Calculated properties

[HSE06 on r²SCAN geometries] amorphous InGaZnO4 quenched at 270 K/ps, Zn atom (bonded to 6 O; 2.37 Å from the defect) at interstitial H (charge +1; as a hydroxyl; nearest metals Zn at 2.4 Å, Zn at 2.5 Å, Ga at 2.6 Å, In at 2.8 Å and Zn at 2.8 Å) (remark: such values missed their lab check; a learned potential made the glass; includes a lasting rearrangement of the glass): quadrupole coupling C_Q of ⁶⁷Zn = -15.9 MHz